Simulation summary

When rhombohedral K2MoO8PbW (R3m) is calculated with vdW-DF (remark: doubtful: it includes the strain energy of another functional's geometry), the formation energy from the elements is -2.3 eV/atom.

When L12-ordered Au3Cu is calculated with HSE06 (remark: doubtful: it includes the strain energy of another functional's geometry), the formation energy from the elements is 0.0 eV/atom. In the lab, Au3Cu (phase not stated) shows a formation enthalpy of -16.1 kJ/mol (298 K).

We ran PBEsol on Mg2BiPO6 (Cmcm) and found that its formation energy from the elements is -2.4 eV/atom.

When hexagonal Co6Ge2Si (P-62m) is calculated with r2SCAN, the formation energy from the elements is -0.1 eV/atom.